First-principles data

ordered CuInTe0.5S1.5 [C2, #5]
functional: r²SCAN
r2SCAN Boltzmann-transport lattice thermal conductivity κl along the best-conducting direction at 300 K: 6.75 W/mK

Ti4MoTe4 [I4/m, #87]
functional: r²SCAN+rVV10
chroma √(a*² + b*²): 4
CIELAB lightness: 73
colour coordinate a*: 1
b* (yellowness/blueness): 4
integrated solar absorptance A_sol of an optically flat surface: 54 %
T_vis (daylight, 10 nm thick film): 29 %

(411) KSr8 surface [I4/mmm, #139]
functional: r²SCAN
remark: perhaps lowered by a distortion
surface formation energy: 0.31 J/m^2

W2Al3Ge [P1]
functional: r²SCAN
Fermi velocity (RMS average): 4.04 10⁵ m/s
plasma frequency along the a axis: 2.31 eV
ωp (E ∥ b): 2.33 eV
plasma energy along the c direction: 2.69 eV